Computed values

FrGdGeS4 in P212121 by r2SCAN+rVV10 => average volume of francium atoms by Bader partitioning 42.9 Å^3, average volume of gadolinium atoms by Bader partitioning 16.9 Å^3, average volume of germanium atoms by Bader partitioning 12.1 Å^3, average volume of sulfur atoms by Bader partitioning 31.0 Å^3